DFT results

Calculations on trigonal AlBN$_{2}$ in P3m1 (at a pressure of 2 GPa) with TM yield a computed E$_{g}$^dir of 5.173 eV.

Calculations on orthorhombic Mg$_{3}$N$_{3}$Ta in Cmcm with hybrid DFT (HSE06) (remark: doubtful: the gap is so narrow that the bands may be crossed or inverted) yield a computed E$_{g}$^dir of 0.128 eV.

Calculations on HfO2 in Pca21 (at 5 GPa) with hybrid DFT (HSE06) yield a computed E$_{g}$^dir of 6.341 eV. Experimentally, HfO2 (phase not stated) at ambient pressure has a smallest direct gap of 5.9 eV.

Calculations on orthorhombic BeCdSeTe in Pmm2 (biaxial ε$_{∥}$ = +0.5%, (100) plane) with HISS yield a computed E$_{g}$^dir of 2.124 eV, an E$_{strain}$ of 0.480 meV atom⁻¹ and an average in-plane normal stress (+ tensile, − compressive) of 0.600 GPa.

With r2SCAN+D3(BJ), we obtain for rhombohedral As$_{3}$ScSe$_{6}$ in R3m (same cell size and shape as ScSb$_{3}$Se$_{6}$) a computed E$_{g}$^dir of 0.802 eV.

With M05, we obtain for tetragonal Al$_{2}$BGaN$_{4}$ in I-4 (at a pressure of 2 GPa) a computed E$_{g}$^dir of 5.183 eV.

With MVS, we obtain for RbKPdBr4 in Pmmm (+1.12% shear strain between [001] and [100]) a computed E$_{g}$^dir of 1.406 eV.

Calculations on rhombohedral AlBGa$_{2}$P$_{4}$ in R3m (biaxial ε$_{∥}$ = -1.5%, (11-20) plane) with HSE12s yield a computed E$_{g}$^dir of 1.561 eV.

Calculations on Be2Hg2ZnS5 in I-4m2 with PBE0 yield a computed E$_{g}$^dir of 2.753 eV.

With hybrid DFT (HSE06), we obtain for monoclinic Li$_{2}$O$_{4}$Rb$_{2}$Si in C2/m a computed E$_{g}$^dir of 5.626 eV.

With B1WC, we obtain for rhombohedral Be$_{3}$S$_{2}$Se$_{2}$Zn in R3m (biaxial ε$_{∥}$ = -4.5%, (0001) plane) a computed E$_{g}$^dir of 2.982 eV.

With TPSSh, we obtain for tetragonal AgI$_{4}$Li$_{2}$Na in I-42m (under uniaxial strain of -4.5% in the [110] direction, other dimensions fixed) a computed E$_{g}$^dir of 4.089 eV.